AuSbS₂ (P1̄, No. 2), neutral Sb vacancy, 32-atom cell by rVV10 → total spin moment ms of the cell 1 μB, maximum site-projected spin moment 0.224 μB
Ta₂O₅ (tantalum(V) oxide) (Cmmm, No. 65), Mo replacing Ta, 8.33% Mo by optB88-vdW → total spin moment ms of the cell 1 μB, maximum site-projected spin moment 0.751 μB
KAuC2 (P4/mmm), neutral C-on-Au antisite, 32-atom cell by DD-RSH-CAM → total spin moment ms of the cell 1 μB, maximum site-projected spin moment 0.216 μB
LiAgAl₂Se₄ (I4̄, No. 82), neutral Al vacancy (site 2 of 2), 32-atom cell by MS0 → total spin moment ms of the cell 2.999 μB, maximum site-projected spin moment 0.334 μB
In2Ga4PSb5 (P3m1), neutral P vacancy, 48-atom cell by HSE06 (remark: doubtful) → total spin moment ms of the cell 0.000 μB, maximum site-projected spin moment 0.005 μB
chalcopyrite cadmium silicon diarsenide (I4̄2d, No. 122), Nb replacing Si, 1 in 8 by PBEsol (remark: doubtful) → total spin moment ms of the cell 1 μB, maximum site-projected spin moment 0.603 μB
Mn₂CoAl (F4̄3m, No. 216), Sn replacing Co, 1 in 8 by PBEsol (remark: doubtful) → total spin moment ms of the cell 17 μB, maximum site-projected spin moment 2.518 μB
Ba₂AuP (R3̄m, No. 166), neutral H interstitial, 28-atom cell by r2SCAN (remark: doubtful) → total spin moment ms of the cell 0.247 μB, maximum site-projected spin moment 0.009 μB
LaScFe₂O₆ (R3, No. 146), neutral Sc-on-Fe antisite (site 1 of 2), 40-atom cell by r2SCAN → total spin moment ms of the cell 35 μB, maximum site-projected spin moment 4.015 μB
K₃BP₂ (C2/c, No. 15), neutral B vacancy, 24-atom cell by PBEsol → total spin moment ms of the cell 1 μB, maximum site-projected spin moment 0.174 μB
HfSnS₂Se₂ (P3m1, No. 156), Sb replacing Sn (next to 6 Se), 1 in 8 by r2SCAN+rVV10 (remark: doubtful: the moment doesn't fit the electron count, so bands are partly filled on this k-mesh) → total spin moment ms of the cell 0.596 μB, maximum site-projected spin moment 0.087 μB
PdCoGe (P6̄2m, No. 189), neutral Ge vacancy (next to 3 Co, 2 Ge and 6 Pd), 27-atom cell by HISS (remark: not the ground state; doubtful) → total spin moment ms of the cell 16.61 μB
geikielite (magnesium metatitanate) (R3̄, No. 148), Pd replacing Mg, 1 in 8 by PBEsol → total spin moment ms of the cell 2 μB, maximum site-projected spin moment 1.132 μB
BaS₃ (barium trisulfide) (P2₁2₁2, No. 18), La replacing Ba (10-fold site), 1 in 8 by optPBE-vdW (remark: doubtful) → total spin moment ms of the cell 0.969 μB
Ba₈AgAs₅ (I4̄, No. 82), neutral Ag-on-As antisite (site 1 of 2), 28-atom cell by MS0 (remark: doubtful: the moment doesn't fit the electron count, so bands are partly filled on this k-mesh) → total spin moment ms of the cell 1.24 μB, maximum site-projected spin moment 0.017 μB
Zr₂TiS₆ (P3̄m1, No. 164), neutral Zr vacancy, 36-atom cell by BEEF-vdW (remark: doubtful: the moment doesn't fit the electron count, so bands are partly filled on this k-mesh) → total spin moment ms of the cell 0.669 μB, maximum site-projected spin moment 0.098 μB
Li2MgMnF6 (R3), Cd substituting for Li (site 1 of 2), 1 in 8 by WC (remark: doubtful: the moment doesn't fit the electron count, so bands are partly filled on this k-mesh) → total spin moment ms of the cell 19.93 μB, maximum site-projected spin moment 4.570 μB
Cu₂BiO₄ (C2/c, No. 15), Sn replacing Bi, 1 in 4 by HISS → total spin moment ms of the cell 6.999 μB, maximum site-projected spin moment 0.752 μB
NaCa₂AgBr₆ (R3, No. 146), Lu replacing Ca (site 1 of 2), 1 in 6 by GAM (remark: doubtful: the moment doesn't fit the electron count, so bands are partly filled on this k-mesh) → total spin moment ms of the cell 0.778 μB, maximum site-projected spin moment 0.226 μB
CaBi₂O₄ (C2/m, No. 12), Zr replacing Bi, 1 in 8 by HSE06 (remark: doubtful) → total spin moment ms of the cell 0.000 μB, maximum site-projected spin moment 0.000 μB
KS (dipotassium disulfide) (P6̄2m, No. 189), N replacing S (site 1 of 2), 1 in 18 by PBEsol → total spin moment ms of the cell 0.999 μB, maximum site-projected spin moment 0.407 μB
Pb₄AsI₅ (P1̄, No. 2), neutral Pb vacancy (next to 1 As and 5 I), 30-atom cell by DD-RSH-CAM (remark: doubtful) → total spin moment ms of the cell 0.000 μB
LaFeO₃ (lanthanum orthoferrite) (Pnma, No. 62), S replacing O (5-fold site), 1 in 24 by MGGAC (remark: doubtful) → total spin moment ms of the cell 26 μB
Cs₂PuCl₆ (dicesium plutonium hexachloride) (P3̄m1, No. 164), Se replacing Cl, 1 in 18 by PBEsol+U (remark: doubtful) → total spin moment ms of the cell 11 μB, maximum site-projected spin moment 4.107 μB